{"compound": "Hf2ZrB4", "space_group": "Immm", "method": "DFT-r2SCAN", "ρ_calc [g/cm³]": 9.90, "energy relative to the most stable decomposition products [meV atom⁻¹]": 19, "cohesive energy [eV/atom]": 7.08, "total DOS at the Fermi energy [per eV per atom]": 0.24}
{"compound": "tetragonal Au4 Se4 Si1", "space_group": "I-42m", "method": "r2SCAN+rVV10", "ρ_calc [g/cm³]": 8.80, "energy relative to the most stable decomposition products [meV atom⁻¹]": 67, "cohesive energy [eV/atom]": 3.57}
{"compound": "tetragonal B1 Fe2 Ir1", "space_group": "I-4", "method": "DFT-r2SCAN", "ρ_calc [g/cm³]": 11.78, "energy relative to the most stable decomposition products [meV atom⁻¹]": 61, "cohesive energy [eV/atom]": 5.83, "total DOS at the Fermi energy [per eV per atom]": 0.47}
{"compound": "tetragonal Ag1 Al3 Sb2 Te2", "space_group": "P-4m2", "method": "r2SCAN+rVV10", "ρ_calc [g/cm³]": 4.80, "energy relative to the most stable decomposition products [meV atom⁻¹]": 16, "cohesive energy [eV/atom]": 3.43}